When interstitial Fe in 3C-SiC (F-43m) (charge +2) is calculated with r2SCAN meta-GGA, the Fe–Si distance to the 4 nearest Si neighbors is 2.09 angstrom, the Fe–Si bond-stretching force constant (4 nearest Si neighbours) is 14.3 eV/Å², the Fe–C distance to the 6 nearest C neighbors is 2.16 angstrom and the Fe–C bond-stretching force constant (6 nearest C neighbours) is 4.8 eV/Å².